Computed values

r²SCAN+rVV10 run on HfB12(100)/ZrSi(010) interface finished: separation work = 3.17 J m-2, minimum interfacial distance = 2.08 Å, contact potential difference V_CPD = -0.375 eV
r²SCAN+rVV10 run on GaSb(110)/MgSc2S4(110) interface finished: separation work = 0.627 J m-2, minimum interfacial distance = 2.33 Å, potential step due to the interface dipole = 0.00709 eV
r²SCAN+rVV10 run on ZrMo2(111)/MgB2(0001) interface finished: separation work = 7.54 J m-2, minimum interfacial distance = 2.38 Å, contact potential difference V_CPD = -2.42 eV
r²SCAN+rVV10 run on Fm-3m Ag(111) on Pbcn V2C(110), fit 2 finished: separation work = 2.94 J m-2, minimum interfacial distance = 2.53 Å, contact potential difference V_CPD = 0.709 eV
r²SCAN+rVV10 run on Fm-3m VN(100) on I4/m Ba2CaWO6(001) (remark: this method failed a lab check: work of separation) finished: separation work = 2.09 J m-2
r²SCAN+rVV10 run on Ni2Si(100)/BaO2H2(001) interface (remark: this method failed a lab check: work of separation) finished: separation work = 1.38 J m-2
r²SCAN+rVV10 run on Fm-3m Na2S(111) on F-43m GaAs(111)A, fit 2 finished: separation work = 0.496 J m-2, minimum interfacial distance = 2.69 Å, potential step due to the interface dipole = -2.25 eV
r²SCAN+rVV10 run on Mo5Si3(110)/GaAsO4(01-12) interface (remark: this method failed a lab check: work of separation) finished: separation work = 1.89 J m-2